Relaxed structures from a DFT study of interstitial H near the interface of SiO2 on Si0.5Ge0.5(001) strained to Si

They can include metastable forms and reference structures, such as a clean host or a free molecule. Learned potentials proposed many of the starting structures, and made any amorphous part.

A periodic cell (Ge44H7O69Si89, charge -1), relaxed in r2SCAN:
209
Lattice="10.8886 0 0 0 10.8886 0 0.5626 0.159 30.5215" pbc="T T T"
O 2.895 8.118 0.153
O 8.386 2.669 0.267
O 10.888 10.814 0.434
Si 1.708 7.068 0.623
Si 4.325 4.131 0.66
Si 3.977 9.262 0.671
Si 9.691 9.644 0.697
Si 1.168 0.996 0.776
Si 7.288 1.548 0.773
Si 7.716 7.494 0.761
Si 9.452 3.789 0.855
Si 2.806 5.403 1.925
Ge 5.71 8.164 1.904
Ge 5.699 2.787 2.034
Si 8.28 5.512 1.954
Ge 0.171 8.193 2.01
Si 2.822 10.805 2.039
Ge 0.166 2.652 2.148
Si 8.293 10.846 2.13
Ge 4.246 6.781 3.316
Ge 4.22 1.361 3.357
Si 1.547 4.079 3.426
Si 7.032 4.15 3.448
Ge 9.699 6.757 3.412
Ge 9.642 1.306 3.549
Si 1.532 9.489 3.485
Si 6.903 9.528 3.457
Si 2.907 2.748 4.798
Ge 5.574 5.417 4.825
Si 2.926 8.154 4.794
Si 8.328 8.184 4.782
Si 8.338 2.779 4.857
Ge 0.177 5.402 4.86
Ge 0.153 10.804 4.909
Ge 5.567 10.883 4.855
Ge 1.558 1.365 6.223
Ge 6.988 1.387 6.239
Si 4.215 4.074 6.239
Ge 1.59 6.798 6.232
Ge 6.993 6.816 6.214
Si 4.197 9.512 6.236
Si 9.676 4.074 6.267
Si 9.628 9.48 6.264
Si 8.315 5.412 7.628
Ge 0.167 8.169 7.639
Ge 5.608 8.204 7.641
Si 2.86 10.849 7.63
Si 8.306 10.855 7.642
Ge 0.174 2.736 7.662
Ge 5.61 2.764 7.654
Si 2.887 5.404 7.652
Ge 4.198 1.358 9.015
Ge 9.665 6.771 9.034
Si 1.528 9.524 9.047
Ge 9.649 1.343 9.063
Si 1.56 4.068 9.06
Si 7 4.092 9.061
Ge 4.222 6.803 9.059
Si 6.971 9.542 9.06
Si 8.318 8.168 10.403
Ge 5.565 10.887 10.447
Si 2.903 2.738 10.451
Si 8.321 2.751 10.471
Ge 5.617 5.413 10.475
Ge 11.046 5.379 10.453
Si 2.87 8.203 10.451
Ge 11.039 10.838 10.476
Ge 1.553 6.775 11.844
Si 9.611 9.481 11.822
Ge 1.574 1.352 11.857
Ge 6.927 1.4 11.873
Si 4.234 4.069 11.871
Si 9.675 4.064 11.884
Ge 7.02 6.811 11.871
Si 4.182 9.569 11.856
Ge 10.971 8.112 13.21
Ge 5.598 8.243 13.2
Si 8.231 10.803 13.176
Ge 11.081 2.725 13.264
Si 2.92 5.409 13.256
Si 8.353 5.411 13.289
Si 2.876 10.883 13.325
Ge 5.574 2.791 13.374
Ge 9.614 1.247 14.505
Ge 4.276 6.85 14.623
Si 1.466 9.439 14.555
Si 1.6 4.074 14.655
Si 7.03 4.145 14.745
Si 6.923 9.537 14.673
Ge 4.183 1.393 14.824
Ge 9.653 6.776 14.761
Si 10.943 10.717 15.86
Si 8.383 2.655 15.97
Si 2.806 8.162 15.967
Ge 11.137 5.381 16.096
Ge 5.825 5.71 16.118
Si 8.275 8.232 16.081
Si 3.032 2.992 16.216
Ge 5.625 10.882 16.182
O 1.094 0.88 16.572
Si 10.09 3.602 17.249
Si 7.326 1.159 17.424
Si 4.242 4.599 17.352
Si 1.838 6.574 17.398
Si 3.98 9.594 17.357
Si 9.449 9.748 17.367
Si 0.817 1.996 17.713
O 2.311 2.648 17.711
Ge 6.953 7.18 17.775
O 3.079 5.63 17.914
O 8.423 10.922 17.92
H 3.069 10.544 18.056
O 5.03 3.965 18.63
H 9.669 3.989 18.608
O 6.825 2.001 18.733
O 1.123 7.197 18.725
O 10.011 8.954 18.695
Si 5.342 8.547 18.885
O 11.235 1.193 19.039
Si 6.338 3.401 19.383
O 7.562 4.474 19.422
Si 10.649 7.663 19.449
O 9.605 6.41 19.479
Si 8.02 6.029 19.655
O 5.931 9.853 19.717
O 4.773 7.525 20.047
Si 10.924 1.241 20.62
O 5.861 3.113 20.884
O 11.055 8.139 20.942
O 9.329 1.185 20.962
O 0.661 2.619 21.156
O 7.739 6.332 21.24
Si 5.625 10.428 21.205
O 4.63 0.808 21.256
O 0.694 10.786 21.259
O 3.251 2.999 21.455
Si 4.7 2.363 21.714
Si 4.567 7.688 21.652
O 7.023 10.923 21.817
O 1.585 4.988 21.881
Si 10.918 9.444 21.888
Si 1.782 3.369 22.038
O 3.039 7.288 21.995
O 4.918 9.226 22.041
Si 8.582 0.265 22.083
O 9.33 9.716 22.1
O 5.532 6.715 22.497
Si 7.022 6.122 22.687
Si 2.322 6.09 22.814
O 6.963 4.56 23.127
O 5.16 2.551 23.255
O 0.745 9.175 23.299
O 8.728 0.974 23.516
O 1.547 2.836 23.541
O 3.468 5.263 23.602
O 1.314 6.7 23.91
O 7.748 6.954 23.87
Si 6.171 3.51 24.09
H 1.975 3.256 24.295
Si 0.662 8.068 24.472
O 10.026 7.755 24.827
O 7.167 2.553 24.914
Si 8.082 1.222 24.971
Si 3.908 5.138 25.146
O 5.324 4.372 25.164
Si 8.579 7.217 25.238
O 7.204 10.804 25.406
O 2.728 4.237 25.797
O 4.049 6.596 25.806
O 1.419 8.613 25.766
O 9.321 1.523 25.95
O 8.705 5.82 26.056
O 7.912 8.359 26.174
O 5.423 8.849 26.217
Si 6.868 9.575 26.426
H 2.896 10.572 26.36
O 0.739 2.742 26.623
Si 4.557 7.659 26.925
Si 2.189 9.427 26.942
Si 10.146 2.272 27.117
Si 2.019 3.597 27.107
H 9.724 9.913 27.121
O 9.353 3.631 27.512
Si 8.965 5.209 27.54
O 3.266 8.377 27.581
O 3.098 2.634 27.814
O 6.897 10.226 27.911
O 5.278 4.134 27.968
O 5.423 6.818 28.008
O 1.624 4.816 28.075
O 1.146 9.951 28.059
O 10.188 6.059 28.212
O 10.339 1.165 28.288
O 5.326 1.46 28.349
Si 10.474 10.406 28.278
O 7.595 5.346 28.374
Si 4.505 2.832 28.578
Si 6.01 5.437 28.634
Si 6.155 0.242 29.04
Si 0.589 5.553 29.077
O 9.86 9.703 29.599
O 1.425 6.723 29.812
H 7.801 7.291 29.913
O 5.135 10.184 29.86
O 7.272 0.93 29.973
H 2.208 1.689 30.008
O 4.24 3.167 30.146
O 10.914 4.467 30.114
O 5.698 5.366 30.222

A periodic cell (Ge44H7O69Si89, net moment 1 μB), relaxed in r2SCAN:
209
Lattice="10.8886 0 0 0 10.8886 0 0.5626 0.159 30.5215" pbc="T T T"
O 2.862 8.133 0.149
O 8.374 2.65 0.247
Si 4.4 4.144 0.64
Si 1.687 7.064 0.599
Si 3.936 9.29 0.639
Si 1.316 1.225 0.707
Si 9.135 9.096 0.736
Si 7.275 1.532 0.769
Si 9.446 3.766 0.83
Si 7.499 7.337 0.754
Si 2.801 5.384 1.881
Si 8.314 5.483 1.989
Ge 0.133 8.222 1.961
Ge 5.623 8.21 1.953
Si 2.812 10.863 2.001
Ge 5.721 2.793 2.056
Si 8.277 10.809 2.116
Ge 0.105 2.622 2.172
Ge 4.206 6.751 3.317
Ge 4.216 1.376 3.359
Si 1.532 4.068 3.398
Ge 9.71 6.78 3.426
Si 1.489 9.541 3.429
Si 7.025 4.152 3.475
Si 6.88 9.541 3.487
Ge 9.62 1.254 3.557
Si 2.876 8.166 4.745
Si 2.888 2.752 4.792
Ge 5.56 5.422 4.838
Si 8.307 8.181 4.796
Si 8.324 2.754 4.856
Ge 0.171 5.387 4.851
Ge 0.146 10.799 4.928
Ge 5.532 10.888 4.871
Ge 1.549 1.372 6.227
Ge 6.964 1.386 6.248
Si 4.196 4.072 6.239
Ge 1.569 6.807 6.215
Ge 6.976 6.816 6.227
Si 4.155 9.502 6.22
Si 9.666 4.058 6.259
Si 9.613 9.475 6.273
Si 2.871 5.414 7.643
Si 8.303 5.4 7.622
Ge 0.151 8.161 7.643
Ge 5.578 8.206 7.635
Si 2.841 10.845 7.629
Si 8.291 10.857 7.644
Ge 0.162 2.735 7.667
Ge 5.587 2.764 7.66
Ge 4.183 1.349 9.017
Ge 9.652 6.758 9.033
Si 1.512 9.521 9.049
Ge 9.636 1.341 9.066
Si 1.55 4.074 9.056
Si 6.986 4.088 9.061
Ge 4.206 6.801 9.06
Si 6.95 9.542 9.054
Si 2.89 2.738 10.447
Si 8.302 8.164 10.395
Si 8.309 2.749 10.473
Ge 5.606 5.413 10.474
Ge 11.037 5.376 10.456
Si 2.858 8.203 10.453
Ge 11.027 10.837 10.479
Ge 5.555 10.886 10.45
Ge 1.543 6.775 11.846
Si 9.598 9.475 11.818
Ge 1.564 1.353 11.855
Ge 6.917 1.399 11.876
Si 4.225 4.066 11.868
Si 9.666 4.061 11.886
Ge 7.01 6.811 11.87
Si 4.173 9.566 11.858
Ge 10.962 8.112 13.21
Ge 5.591 8.242 13.202
Si 8.222 10.8 13.174
Ge 11.074 2.723 13.267
Si 2.914 5.408 13.255
Si 8.346 5.412 13.288
Si 2.869 10.884 13.324
Ge 5.565 2.79 13.375
Ge 9.607 1.242 14.503
Ge 4.274 6.845 14.624
Si 1.461 9.438 14.555
Si 1.597 4.072 14.655
Si 7.025 4.144 14.744
Si 6.918 9.537 14.675
Ge 4.177 1.39 14.825
Ge 9.647 6.775 14.762
Si 10.94 10.717 15.861
Si 8.379 2.654 15.966
Si 2.808 8.162 15.964
Ge 11.133 5.381 16.095
Ge 5.824 5.708 16.122
Si 8.274 8.235 16.081
Si 3.03 2.992 16.219
Ge 5.621 10.883 16.183
O 1.089 0.887 16.562
Si 10.085 3.601 17.247
Si 7.323 1.162 17.425
Si 4.242 4.597 17.359
Si 1.839 6.575 17.392
Si 3.979 9.594 17.36
Si 9.448 9.75 17.373
Si 0.813 1.996 17.713
O 2.307 2.648 17.71
Ge 6.954 7.183 17.775
O 3.077 5.63 17.91
O 8.419 10.925 17.918
H 3.062 10.545 18.05
O 5.027 3.968 18.641
H 9.658 3.99 18.603
O 6.825 2.007 18.731
O 1.127 7.207 18.714
O 10.009 8.959 18.699
Si 5.345 8.551 18.89
O 11.233 1.188 19.035
Si 6.34 3.405 19.389
O 7.562 4.48 19.422
Si 10.655 7.665 19.447
O 9.615 6.41 19.466
Si 8.03 6.032 19.652
O 5.942 9.851 19.726
O 4.775 7.522 20.045
Si 10.949 1.229 20.623
O 5.878 3.113 20.894
O 11.069 8.13 20.94
O 9.358 1.172 20.986
O 0.697 2.603 21.153
O 7.763 6.343 21.239
Si 5.657 10.41 21.225
O 0.73 10.773 21.249
O 4.671 0.796 21.295
O 3.284 2.981 21.509
Si 4.74 2.352 21.745
Si 4.582 7.671 21.652
O 7.064 10.886 21.835
O 1.607 4.97 21.899
Si 10.962 9.434 21.891
O 3.057 7.271 22.006
Si 8.618 0.249 22.108
Si 1.803 3.35 22.055
O 4.95 9.203 22.055
O 9.38 9.709 22.14
O 5.542 6.679 22.483
Si 7.043 6.122 22.68
Si 2.348 6.071 22.825
O 7.023 4.561 23.133
O 5.232 2.541 23.279
O 0.816 9.159 23.29
O 8.755 0.965 23.541
O 1.538 2.821 23.556
O 3.494 5.239 23.611
O 1.358 6.683 23.94
O 7.735 6.976 23.871
Si 6.238 3.514 24.101
H 2.001 3.217 24.302
Si 0.693 8.059 24.463
O 10.045 7.753 24.772
O 7.243 2.574 24.945
Si 8.12 1.214 24.996
Si 3.949 5.121 25.148
O 5.381 4.386 25.166
Si 8.605 7.23 25.212
O 7.211 10.814 25.426
O 2.792 4.193 25.812
O 4.053 6.581 25.819
O 1.396 8.607 25.792
O 9.368 1.441 25.999
O 8.741 5.826 26.026
O 7.977 8.377 26.177
O 5.457 8.83 26.207
Si 6.898 9.563 26.421
H 2.844 10.6 26.379
O 0.806 2.662 26.632
Si 4.568 7.66 26.914
Si 2.169 9.43 26.949
Si 10.202 2.232 27.127
Si 2.056 3.565 27.105
O 9.449 3.635 27.468
Si 9.001 5.199 27.496
O 3.281 8.399 27.569
H 7.493 2.283 27.712
O 3.122 2.629 27.87
O 5.308 4.134 27.932
O 6.926 10.179 27.926
O 5.442 6.821 28.002
O 1.617 4.788 28.055
O 1.109 9.937 28.067
O 10.192 6.061 28.212
O 5.333 1.416 28.289
O 7.628 5.321 28.334
O 10.383 1.186 28.361
Si 4.572 2.817 28.547
Si 6.043 5.434 28.595
Si 6.158 0.213 29.011
Si 0.592 5.533 29.053
Si 11.032 10.759 29.072
O 9.91 9.75 29.681
O 1.424 6.709 29.787
H 7.75 7.268 29.847
O 5.116 10.165 29.824
O 7.232 0.903 29.995
O 4.433 3.132 30.131
O 10.922 4.454 30.109
H 2.444 2.281 30.225
O 5.765 5.383 30.2
O 0.954 0.319 30.393

A periodic cell (Ge44H7O69Si89, charge +1), relaxed in r2SCAN:
209
Lattice="10.8886 0 0 0 10.8886 0 0.5626 0.159 30.5215" pbc="T T T"
O 2.884 8.156 0.123
O 8.402 2.626 0.264
Si 4.382 4.212 0.619
Si 1.71 7.077 0.571
Si 1.32 1.195 0.686
Si 3.941 9.301 0.674
Si 9.467 3.78 0.833
Si 7.49 7.346 0.765
Si 9.112 9.111 0.803
Si 7.338 1.537 0.867
Si 2.811 5.424 1.896
Ge 0.147 8.219 1.94
Ge 5.661 2.78 2.008
Si 8.31 5.482 1.98
Ge 5.626 8.217 1.975
Si 2.797 10.857 2.017
Ge 0.135 2.626 2.152
Si 8.293 10.801 2.219
Ge 4.208 6.767 3.343
Ge 4.202 1.365 3.369
Si 1.542 4.081 3.394
Si 7.018 4.129 3.441
Ge 9.705 6.786 3.415
Si 1.479 9.534 3.439
Si 6.857 9.537 3.536
Ge 9.662 1.286 3.585
Si 2.887 2.761 4.795
Ge 0.171 5.394 4.844
Ge 5.561 5.404 4.828
Si 2.869 8.171 4.763
Si 8.308 8.175 4.81
Si 8.32 2.763 4.856
Ge 0.154 10.795 4.949
Ge 5.517 10.898 4.9
Ge 1.556 1.375 6.236
Si 4.196 4.071 6.246
Ge 1.564 6.807 6.224
Ge 6.976 6.8 6.226
Si 4.143 9.505 6.24
Ge 6.967 1.393 6.257
Si 9.662 4.069 6.258
Si 9.61 9.474 6.284
Si 2.87 5.413 7.647
Si 8.304 5.401 7.632
Ge 5.575 8.198 7.634
Si 2.838 10.851 7.649
Ge 0.156 2.738 7.665
Ge 5.587 2.767 7.669
Ge 0.149 8.161 7.654
Si 8.289 10.858 7.651
Ge 4.184 1.353 9.029
Ge 9.649 6.76 9.043
Ge 9.634 1.343 9.07
Si 1.546 4.074 9.058
Si 6.985 4.091 9.07
Ge 4.203 6.8 9.066
Si 1.507 9.524 9.06
Si 6.946 9.539 9.055
Si 8.298 8.166 10.401
Si 2.886 2.741 10.453
Si 8.306 2.749 10.478
Ge 5.604 5.415 10.48
Ge 11.035 5.376 10.461
Si 2.855 8.204 10.458
Ge 11.022 10.84 10.486
Ge 5.554 10.883 10.455
Si 9.593 9.477 11.824
Ge 1.561 1.355 11.862
Ge 6.915 1.398 11.88
Si 4.221 4.067 11.873
Si 9.664 4.061 11.89
Ge 1.54 6.776 11.851
Ge 7.007 6.813 11.876
Si 4.17 9.566 11.863
Ge 10.959 8.112 13.212
Ge 5.587 8.243 13.207
Si 8.218 10.802 13.179
Ge 11.069 2.724 13.273
Si 2.911 5.411 13.259
Si 8.343 5.412 13.291
Si 2.866 10.885 13.327
Ge 5.562 2.79 13.378
Ge 9.601 1.244 14.508
Ge 4.27 6.846 14.629
Si 1.459 9.438 14.557
Si 1.593 4.075 14.658
Si 7.022 4.145 14.747
Si 6.915 9.539 14.678
Ge 4.174 1.391 14.828
Ge 9.644 6.775 14.764
Si 10.938 10.718 15.862
Si 8.375 2.656 15.972
Si 2.804 8.165 15.969
Ge 11.131 5.383 16.097
Ge 5.819 5.708 16.122
Si 8.273 8.237 16.081
Si 3.028 2.993 16.219
Ge 5.617 10.883 16.186
O 1.089 0.891 16.554
Si 10.084 3.603 17.249
Si 7.317 1.161 17.428
Si 4.238 4.597 17.361
Si 1.836 6.577 17.397
Si 3.975 9.597 17.365
Si 9.446 9.752 17.376
Si 0.812 1.996 17.708
O 2.306 2.649 17.709
Ge 6.951 7.183 17.769
O 3.074 5.631 17.911
O 8.415 10.925 17.919
H 3.057 10.547 18.054
O 5.021 3.965 18.641
H 9.664 3.991 18.607
O 6.814 1.999 18.736
O 1.125 7.208 18.719
O 10.007 8.96 18.702
Si 5.347 8.554 18.891
O 11.229 1.185 19.028
Si 6.335 3.402 19.387
O 7.56 4.473 19.408
Si 10.651 7.666 19.448
O 9.611 6.41 19.466
Si 8.027 6.025 19.636
O 5.947 9.852 19.728
O 4.778 7.526 20.048
Si 10.945 1.235 20.613
O 5.873 3.12 20.896
O 11.06 8.133 20.944
O 9.354 1.182 20.98
O 0.693 2.611 21.14
O 7.746 6.331 21.222
Si 5.655 10.417 21.223
O 0.723 10.781 21.248
O 4.664 0.8 21.288
O 3.279 2.989 21.518
Si 4.734 2.354 21.74
Si 4.582 7.68 21.653
O 7.056 10.904 21.842
O 1.602 4.982 21.89
Si 10.952 9.443 21.886
Si 1.792 3.36 22.045
O 3.054 7.288 22.009
Si 8.614 0.261 22.099
O 4.954 9.21 22.059
O 9.372 9.72 22.142
O 5.537 6.685 22.492
Si 7.035 6.114 22.662
Si 2.338 6.085 22.815
O 7.013 4.558 23.138
O 5.225 2.534 23.28
O 0.801 9.172 23.292
O 8.757 0.981 23.536
O 1.513 2.841 23.55
O 3.483 5.257 23.61
O 7.756 6.966 23.842
O 1.346 6.692 23.935
Si 6.224 3.512 24.099
H 1.984 3.244 24.286
Si 0.687 8.069 24.457
O 10.045 7.773 24.803
Si 8.109 1.221 24.981
O 7.225 2.575 24.962
Si 3.935 5.124 25.14
O 5.363 4.383 25.166
Si 8.604 7.215 25.188
O 7.195 10.813 25.405
O 2.77 4.197 25.801
O 1.403 8.618 25.787
O 4.028 6.569 25.85
O 9.338 1.428 26.021
O 8.743 5.814 26.009
O 7.93 8.349 26.15
O 5.403 8.849 26.179
Si 6.864 9.542 26.353
H 2.729 10.649 26.534
O 0.819 2.641 26.663
Si 4.54 7.67 26.914
Si 2.102 9.408 27
Si 10.195 2.236 27.116
Si 2.103 3.52 27.1
O 9.409 3.615 27.47
Si 9.027 5.199 27.475
O 3.259 8.407 27.593
O 3.242 2.577 27.776
O 5.37 4.192 27.926
O 6.894 10.153 27.882
O 5.463 6.876 28.003
O 1.704 4.698 28.124
O 10.277 6.023 28.139
O 0.977 9.815 28.121
O 10.371 1.196 28.366
O 5.552 1.557 28.448
O 7.678 5.391 28.352
Si 4.623 2.893 28.544
Si 6.089 5.499 28.594
Si 6.178 0.182 28.976
Si 0.642 5.502 29.034
Si 10.987 10.767 29.087
O 9.707 9.949 29.746
H 8.339 10.964 29.737
O 1.46 6.695 29.762
H 7.753 7.339 29.845
O 7.539 0.674 29.913
O 5.159 10.246 29.887
O 4.332 3.262 30.091
O 10.91 4.463 30.095
H 2.457 2.188 30.154
O 5.799 5.429 30.2
O 0.941 0.27 30.399

A periodic cell (Ge44H7O69Si89, net moment 1 μB), relaxed in r2SCAN:
209
Lattice="10.8886 0 0 0 10.8886 0 0.5626 0.159 30.5215" pbc="T T T"
O 2.865 8.16 0.141
O 8.38 2.669 0.257
Si 4.396 4.147 0.633
Si 1.692 7.086 0.592
Si 3.936 9.322 0.631
Si 1.313 1.244 0.714
Si 9.14 9.102 0.746
Si 7.284 1.542 0.765
Si 9.446 3.786 0.844
Si 7.499 7.351 0.762
Si 2.8 5.396 1.873
Ge 5.621 8.232 1.947
Ge 5.72 2.799 2.05
Si 8.309 5.498 2
Ge 0.138 8.231 1.968
Si 2.808 10.879 2.006
Si 8.281 10.821 2.118
Ge 0.108 2.642 2.182
Ge 4.205 6.767 3.31
Ge 4.216 1.39 3.362
Si 1.534 4.089 3.403
Ge 9.711 6.793 3.433
Si 1.488 9.554 3.434
Si 7.018 4.16 3.476
Si 6.88 9.556 3.487
Ge 9.621 1.267 3.56
Si 2.876 8.177 4.747
Si 2.888 2.768 4.794
Ge 5.555 5.436 4.836
Si 8.305 8.194 4.799
Si 8.321 2.766 4.858
Ge 0.17 5.4 4.858
Ge 0.144 10.812 4.933
Ge 5.531 10.901 4.874
Ge 1.548 1.385 6.229
Si 4.194 4.087 6.242
Ge 1.568 6.821 6.22
Ge 6.973 6.827 6.227
Si 4.154 9.513 6.223
Ge 6.962 1.397 6.252
Si 9.663 4.069 6.263
Si 9.611 9.488 6.277
Si 2.868 5.426 7.648
Si 8.3 5.411 7.625
Ge 0.148 8.173 7.647
Ge 5.576 8.216 7.638
Si 2.839 10.856 7.632
Si 8.288 10.869 7.649
Ge 0.159 2.745 7.671
Ge 5.585 2.776 7.662
Ge 4.18 1.361 9.021
Ge 9.648 6.769 9.037
Ge 9.633 1.352 9.071
Si 1.546 4.085 9.06
Si 6.983 4.099 9.066
Ge 4.204 6.812 9.065
Si 1.51 9.533 9.053
Si 6.948 9.552 9.059
Si 8.299 8.174 10.4
Si 2.887 2.749 10.452
Si 8.305 2.759 10.477
Ge 5.602 5.423 10.479
Ge 11.032 5.386 10.46
Si 2.854 8.213 10.457
Ge 11.023 10.847 10.484
Ge 5.551 10.896 10.454
Si 9.595 9.485 11.824
Ge 1.56 1.362 11.861
Ge 6.913 1.407 11.881
Si 4.221 4.075 11.874
Si 9.662 4.07 11.89
Ge 1.539 6.785 11.851
Ge 7.006 6.82 11.875
Si 4.169 9.576 11.863
Ge 10.957 8.12 13.217
Ge 5.585 8.25 13.207
Si 8.218 10.809 13.18
Ge 11.068 2.732 13.272
Si 2.908 5.417 13.261
Si 8.34 5.42 13.293
Si 2.864 10.893 13.329
Ge 5.56 2.799 13.38
Ge 9.602 1.251 14.51
Ge 4.267 6.855 14.63
Si 1.457 9.447 14.562
Si 1.59 4.081 14.66
Si 7.019 4.152 14.75
Si 6.913 9.544 14.68
Ge 4.171 1.398 14.831
Ge 9.641 6.782 14.768
Si 10.934 10.723 15.869
Si 8.373 2.662 15.974
Si 2.802 8.171 15.974
Ge 11.128 5.388 16.101
Ge 5.815 5.714 16.126
Si 8.266 8.239 16.088
Si 3.021 2.998 16.224
Ge 5.615 10.889 16.187
O 1.082 0.889 16.577
Si 10.08 3.608 17.254
Si 7.316 1.167 17.43
Si 4.233 4.603 17.363
Si 1.831 6.583 17.402
Si 3.977 9.603 17.369
Si 9.44 9.754 17.379
Si 0.806 2.002 17.724
O 2.3 2.656 17.716
Ge 6.945 7.185 17.781
O 3.07 5.637 17.916
O 8.413 10.93 17.923
H 3.061 10.555 18.059
O 5.018 3.972 18.643
H 9.655 3.998 18.61
O 6.812 2.007 18.737
O 1.118 7.211 18.725
O 10.001 8.963 18.706
Si 5.341 8.556 18.9
O 11.227 1.198 19.05
Si 6.328 3.405 19.393
O 7.553 4.477 19.424
O 9.604 6.415 19.476
Si 10.645 7.67 19.456
Si 8.021 6.029 19.656
O 5.944 9.851 19.739
O 4.763 7.529 20.052
Si 10.934 1.237 20.636
O 5.859 3.114 20.896
O 9.342 1.18 20.994
O 11.055 8.137 20.951
O 0.678 2.612 21.171
O 7.748 6.33 21.243
Si 5.647 10.415 21.235
O 4.652 0.796 21.29
O 0.711 10.78 21.266
O 3.265 2.985 21.512
Si 4.72 2.351 21.744
Si 4.572 7.675 21.66
O 1.591 4.98 21.912
Si 10.94 9.44 21.903
O 7.045 10.906 21.854
O 3.045 7.28 22.016
Si 8.604 0.259 22.118
Si 1.788 3.359 22.068
O 4.944 9.205 22.065
O 9.357 9.714 22.143
O 5.53 6.677 22.487
Si 7.026 6.106 22.681
Si 2.334 6.082 22.837
O 6.999 4.546 23.136
O 5.208 2.531 23.28
O 0.783 9.166 23.309
O 8.756 0.972 23.553
O 1.53 2.831 23.57
O 3.48 5.247 23.62
O 7.729 6.952 23.871
O 1.349 6.697 23.955
Si 6.213 3.501 24.106
H 1.984 3.239 24.315
Si 0.67 8.064 24.482
O 10.025 7.743 24.791
Si 8.108 1.212 25.006
O 7.211 2.558 24.955
O 5.357 4.373 25.169
Si 3.934 5.125 25.156
Si 8.587 7.201 25.218
O 7.218 10.797 25.426
O 2.765 4.21 25.82
O 4.053 6.582 25.829
O 1.367 8.617 25.815
O 9.336 1.464 26.026
O 8.733 5.797 26.028
O 7.93 8.333 26.183
O 5.434 8.849 26.207
Si 6.888 9.554 26.423
H 2.843 10.597 26.363
O 0.784 2.687 26.668
H 9.83 9.849 26.714
Si 4.56 7.67 26.918
Si 2.166 9.439 26.956
Si 2.06 3.566 27.123
Si 10.181 2.24 27.155
O 9.389 3.615 27.515
Si 8.994 5.191 27.509
O 3.27 8.4 27.572
O 3.152 2.622 27.845
O 5.316 4.168 27.924
O 6.927 10.172 27.928
O 5.441 6.85 28.013
O 1.651 4.778 28.101
O 1.149 9.966 28.104
O 10.212 6.045 28.19
O 5.414 1.465 28.254
O 10.376 1.19 28.38
O 7.63 5.363 28.355
Si 4.601 2.834 28.525
Si 6.043 5.463 28.603
Si 6.179 0.238 29
Si 0.603 5.542 29.06
Si 11.034 10.767 29.089
O 9.921 9.742 29.687
O 1.42 6.736 29.783
O 5.109 10.226 29.823
H 7.758 7.282 29.854
O 7.268 0.916 29.976
O 4.446 3.135 30.111
O 10.92 4.483 30.127
H 2.446 2.286 30.221
O 5.757 5.4 30.205
O 0.932 0.34 30.42
